Simulation summary

Calculations on Cl6 Cr1 K1 V1 in No. 163 with r²SCAN+U+rVV10 yield an average volume per atom of 25.8 A^3/atom.
Calculations on CuS₂O₆F₂ (copper(II) fluorosulfate) in No. 2 with r²SCAN+U+rVV10 yield a width of the fully spin-polarized energy window below the VBM of 0.13 eV and a width of the fully spin-polarized energy window above the CBM of 3.69 eV.
Calculations on Sc2CoP in P21/m with r2SCAN yield a volume-specific absorption cross-section σ_abs/V of a small sphere in H₂O (400–700 nm) of 19 μm²/μm³ and a volume-specific absorption cross-section σ_abs/V of a small sphere in H₂O (700–1350 nm) of 4.3 μm²/μm³.
With r2SCAN, we obtain for Sc2Ni in C2/m a magnetization M of 0.19 μ_B/atom.